Compound; System; Functional; Remark; Vertical transition level relative to the valence band maximum of Si₀.₂₅Ge₀.₇₅, q = -3 → -4 [eV]; E_rel (q: -3 → -4, after the vertical transition) [eV]; Vertical transition level relative to the valence band maximum of Si₀.₂₅Ge₀.₇₅, q = -4 → -3 [eV]; E_rel (q: -4 → -3, after the vertical transition) [eV]; ΔQ (-3/-4) [amu^½ Å]
silicon vacancy near the interface of SiO₂ with the (001) surface of relaxed Si₀.₂₅Ge₀.₇₅; 8.0 Å into the Si0.25Ge0.75 from interface 1, at a site bonded to 3 Ge + 1 Si; HSE06; "one site in one model; one charge is only metastable; includes a wider rearrangement of the stack; not converged with the cell's size; this method missed its lab check"; 1.32; 0.18; 1.04; 0.10; 2.6